DFT results

According to HISS, V_Si near the interface of SiO2 on the 4H polytype of SiC, (1-100) face (interface 2, site 1.1 Å inside 4H-SiC, with 3 C and 1 O nearest neighbours bonded) (remark: one site in one model; a metastable level in HSE06; the defect moves or rebonds away from this site; includes a wider rearrangement of the stack; its rebonding leaves an atom further out short of a bond; a broken-symmetry spin state; the same calculation in HSE06 missed its lab check) has a defect level (0/-1) above EV of 4H-SiC of 2.64 eV.